compound, system, method, remark, "N_i migration barrier, [2-1-10] direction [eV]", "N_i migration barrier, [01-10] direction [eV]"
N diffusion along the coincidence interface of Ru(0001) with Ti(0001), "matched at 16:13 surface cells, rotated by 13.9°, Ti strained by 2.2% and 2.2%", r2SCAN, this method missed its lab check; an idealized interface; the defect probably lies lower away from the interface, 0.44, 0.44